Formula & Space group & Case & Functional & Remark & Result \\
\hline
hydroxylated monoclinic HfO2(-111), with 2.3 terminal OH and 2.3 bridging OH per nm² & - & surface Hf atom (bonded to 6 O, and to O and C of the adsorbate; 1.6 Å below the adsorbate-free surface's top heavy atom) beside intact adsorbed CO2, coverage 0.76 per nm² & r²SCAN ΔSCF on r²SCAN+rVV10 geometries & its lab check passed, but had no case like this; its calibration, in a metal, may not carry over; at best metastable, as a reacted form is lower; less sure for a transition metal in a compound & Hf 4f7/2 core ionization energy (relative to the vacuum level of the surface with no adsorbate, calibrated using one experimental peak) 21.67 eV \\
Mg and Ta co-doped wurtzite GaN (16.7% and 8.33% of cation sites, respectively) & - & zero pressure, one Ga$_{36}$Mg$_8$Ta$_4$N$_{48}$ SQS & HSE & the same calculation in r2SCAN+rVV10 missed its lab check & ε$_{xx}$^∞ (x ⊥ c) 5.16; electronic contribution-only relative permittivity ε$_∞$,33, 3 ∥ c 5.30 \\
the gas-phase dissociative ionization e⁻ + TaCl4(NMe2) → TaCl4⁺ + NMe2 + 2 e⁻ & - & - & PBE0-D3(BJ)//ωB97X-D3(BJ) & not checked against measurements & thermodynamic threshold (T = 0 K) 10.29 eV \\
the reaction CH2CNHCH* → CH2CNHC* + H* on Ru(0001) & - & - & RPBE//rev-vdW-DF2 & not checked against measurements & reaction energy for separately adsorbed reactants and products -0.18 eV \\
TaP & I4$_1$md, No. 109 & freestanding [100]-oriented nanowire, 1.2 nm in diameter,, Ta$_{12}$P$_{12}$ per period, 24 atoms in total & r²SCAN & magnetic here, unlike the bulk, perhaps spuriously; functionals differ widely on its moments; not relaxed again in its lowest spin state; another spin state competes & maximum atomic magnetic moment 0.63 Bohr magnetons; lowest site magnetic moment (largest moment taken as positive) -0.38 Bohr magnetons; Σμ_i over all atoms in the 24-atom cell 0.40 Bohr magnetons \\
the aqueous cleavage of the Si-Cl bond of SiH(SiH3)2-Cl (a cluster model of silicon after a halogen's etch) by F⁻ & - & 3 further explicit waters, etchant at 1 mol/L, associative path & r²SCAN-D4/SMD//B3LYP-D4 & this method missed its lab check; no saddle was found, so a constrained structure stands in for it; in ωB97M-V/SMD it lies below a neighboring minimum, so is no barrier from that side & relative Gibbs energy of TS1 (Si-F formation, 25 °C, separated reactants taken as zero) 29.4 kJ mol⁻¹ \\
oxygen interstitial close to the amorphous HfO$_2$/amorphous In$_3$GaZn$_2$O$_8$ interface & - & 1.0 Å into the amorphous HfO2 from interface 1, bonded to 1 In + 2 O at charge +2, bonded to 1 Hf + 1 In + 1 Zn at charge -2 & TASK & one site in one model; a metastable level in HSE06; the glass itself may hold the carrier; the same calculation in HSE06 missed its lab check & 0/-1 trap level above the valence band edge of amorphous In$_3$GaZn$_2$O$_8$ 0.66 eV; -1/-2 trap level above the valence band edge of amorphous In$_3$GaZn$_2$O$_8$ 0.32 eV \\
ZrAl$_3$ & I4/mmm, No. 139 & off-center substitutional C at the Al site, Al on 4e sites, Al3Zr prototype (D0_23) & r²SCAN & - & relaxation volume in a 200-site supercell -10.0 Å³; shortest defect–Al distance 2.24 Å; Δr(C), displacement of the defect atom from the site centre 1.04 Å; QTAIM charge of the C defect atom -2.55 e \\
one Bi atom on free-standing graphene with a divacancy & - & - & r²SCAN+rVV10 & not checked against measurements; leaving the opening costs more & penetration barrier through the sheet from the landing site 2.52 eV \\
BaZrO$_3$ (perovskite) & - & (001) film, -1% epitaxial strain, I4/mcm phase, pseudocubic a ≤ b, monodomain, at constant strain and T = 0 K & GGA-PBEsol & not checked against measurements & out-of-plane ε$_r$ between E = −1 and +1 MV/cm 54.2; field-induced polarization perpendicular to the film at 1 MV/cm 4.71 μC/cm²; volumetric energy storage density (ESD) at 1 MV/cm applied across the film thickness 2.34 J/cm³ \\
rhombohedral InGaZnO$_4$ (R3m) with Sn substituting for 25% of the In (3.1×10²¹ dopants per cm³) & - & crystalline, separate Ga and Zn layers, periodic dopants (q = 0), undoped r2SCAN cell, w/o SOC & r²SCAN & the same calculation in HSE06 missed its lab check & band-filling shift of the absorption edge for as many electrons in the rigid bands of the dopant-free host 1.984 eV; rigid-band electron optical effective mass of the undoped host at equal carrier density 0.659 mₑ; rigid-band unscreened plasma energy of the pristine host at equal electron density 2.53 eV \\
chlorine at the Σ5 (001) twist grain boundary in face-centered cubic iridium & - & replacing Ir at the most open boundary site, coverage of one solute atom per 0.74 nm² & r²SCAN & this method missed its lab check & impurity segregation energy with respect to the substitutional position in bulk Ir (negative = attractive) -1.60 eV \\
substitutional La at the Hf site in an amorphous HfO$_2$ stack between TiN(001) electrodes with 5.2 extra O/nm² & - & within the amorphous HfO$_2$ layer, d = 5.8 Å from the electrode's outermost plane, interface 1, 7 O neighbours, 8.6×10¹³ cm^-2 & HSE & one site in one model; includes a wider rearrangement of the stack; a hybrid's energy for a metal is a doubtful reference; not checked against measurements & energy to form the defect with electrons exchanged at the electrode Fermi level and atoms with dhcp lanthanum and hcp hafnium 1.73 eV \\
zinc-blende GeSi & - & substitutional Ta impurity at the Si site & HSE & - & d$_{min}$(Ta–Si), q = +1 2.55 Å; Ta off-site displacement, q = +1 2.17 Å; d$_{min}$(Ta–Si), q = 0 2.52 Å; Ta off-site displacement, q = 0 2.23 Å; d$_{min}$(Ta–Si), q = -1 2.45 Å; Ta off-site displacement, q = -1 2.27 Å \\
hydroxylated m-ZrO$_2$(-111) at a bridging OH coverage of 4.5 nm⁻² & - & Si atom (bonded to N and 3 C) of intact adsorbed SiMe3(NMe2), adsorbed at a surface density of 0.75 × 10¹⁴ per cm² & r²SCAN on r²SCAN+rVV10 geometries & a bond of the surface opens & Si Bader charge (ground state) 2.85 e; q$_{Bader}$(Si) with the core hole (hole charge included) 2.04 e; ΔN$_{Bader}$ of the adsorbate (core-hole state minus ground state, overestimates charge transfer) 0.11 \\
reaction between adsorbed CpTiCl3 and adsorbed AlI$_2$ to form adsorbed CpTiCl2 and AlClI$_2$ on γ-TiAl(110) with Al termination & - & - & harmonic transition-state theory on rev-vdW-DF2 & this method missed its lab check on barriers; the saddle is only one stage's, and another may be higher; DFT didn't follow the whole path; further bonds break past the saddle & log10 of the forward rate constant in s⁻¹ at 200 °C, per site at unit coverages 10.1; log10 of the forward rate constant in s⁻¹ at 300 °C, per site at unit coverages 10.5; log10 of the forward rate constant in s⁻¹ at 400 °C, per site at unit coverages 10.8; 300 °C reverse rate constant per site at unit coverages, log10(k/s⁻¹) 3.4 \\
Chevrel-phase Mo$_6$YS$_8$ & - & r2SCAN-optimized geometry & r²SCAN + SOC + Boltzmann transport with a constant relaxation time & the same calculation in r2SCAN missed its lab check on Hall coefficients for a constant mean free path; so anisotropic that a polycrystal's value can lie far from the mean & low-field Hall coefficient R$_0$ for H ∥ a at T = 295 K 13.8 ×10⁻¹⁰ m³/C; low-field ordinary Hall coefficient R$_H$ at 295 K for B ∥ c 44.7 ×10⁻¹⁰ m³/C; low-field ordinary Hall constant at 295 K, averaged over field directions (positive if hole-like) 24.1 ×10⁻¹⁰ m³/C \\
cleavage of the Si-N bond in SiF$_3$-NHSiH$_3$ (a Si3N4 model cluster) by aqueous F⁻ & - & 1 further explicit water, etchant at 1 mol/L, associative path & ωB97M-V/SMD//B3LYP-D4 & this method missed its lab check; with so few waters the separated reactants lie too high, so the etchant seems too reactive & electronic energy ΔE of the product complex referenced to the free reactants -144.6 kJ mol⁻¹ \\
amorphous InZnO_x (In/Zn = 5/1) & - & In atom (neighbours O at 2.10, 2.15, 2.16, 2.26 and 2.50 Å; H at 2.10 Å; nearest metal Zn at 3.22 Å; 2.1 Å from the defect) at an O vacancy holding two H (charge +1; as two H on metals; the missing O was bonded to 4 In and 1 Zn; nearest metals Zn at 1.9 Å, In at 2.4 Å, In at 2.6 Å, In at 2.8 Å and In at 2.8 Å) & r²SCAN & a learned potential made the glass; the structure isn't a minimum in HSE06; this form is never the stable one in HSE06 & s-projected atomic spin population (PAW sphere) -0.005 electrons; atomic p spin population (PAW sphere) 0.005 electrons; d-projected spin population within the atomic PAW sphere 0.014 electrons \\
BN & F-43m, No. 216 & under uniaxial tension along [100], all other stress components relaxed & RPBE & - & true stress at 15% tensile strain 97.6 GPa; true stress at 17.5% tensile strain 110.8 GPa; true stress at 20% tensile strain 122.8 GPa; true stress at 22.5% tensile strain 133.4 GPa; true stress at 25% tensile strain 142.6 GPa \\
reduced-density amorphous InGaZnO$_4$ (ρ = 4.75 g cm⁻³) & - & Zn atom (bonded to 3 O; to 4 O without the defect; 1.77 Å from the defect) at an O vacancy holding one H (charge -1; as H on metal; the missing O was bonded to 1 In, 1 Ga and 1 Zn; nearest metals In at 1.7 Å, Zn at 1.8 Å, Ga at 2.3 Å, In at 3.7 Å and In at 4.2 Å) & r²SCAN & such values missed their lab check; a learned potential made the glass; metals trap two of the electrons, and in HSE06 such forms are almost never as stable as charge +1 & ⁶⁷Zn NQCC (C_Q) -11.7 MHz; asymmetry parameter η of the electric field gradient tensor 0.89 \\
*MoO(N(CH$_3$)$_2$) → *Mo(N(CH$_3$)$_2$) + *O step on molybdenum (321) & - & - & rev-vdW-DF2 & this method puts whole depositions too far uphill & reaction energy for separately adsorbed reactants and products 0.08 eV \\
Ti-doped antipolar orthorhombic Pbca Hf$_{0.5}$Zr$_{0.5}$O$_2$ with 6.25% of the cation sites occupied by Ti & - & lattice-matched to the polar phase's (111) plane under -3% biaxial strain, own minimum-energy orientation, cation disorder from a single Hf$_{15}$Zr$_{15}$Ti$_2$O$_{64}$ SQS & r²SCAN+rVV10 & - & effective coordination number of titanium 6.4; average length of bonds to Ti 2.019 Å; effective coordination number of hafnium 6.8; average length of bonds to Hf 2.113 Å; effective coordination number of zirconium 6.8; average length of bonds to Zr 2.123 Å \\
the aqueous cleavage of the Si-N bond of Si(NHSiH3)2(NH2)-NH2 (a cluster model of silicon nitride) by H3PO4 & - & 3 further explicit waters, etchant at 1 mol/L, associative path & LC-ωPBE-D3(BJ)/SMD//B3LYP-D4 & this method missed its lab check; ωB97M-V's Si-N barriers are far below those from measured etch rates & Gibbs free energy barrier at 25 °C (largest rise from the reactants or any preceding minimum) 20.4 kJ mol⁻¹; lg(k/s⁻¹) per bond from Eyring theory at 25 °C and c(etchant) = 1 mol/L 9.2 \\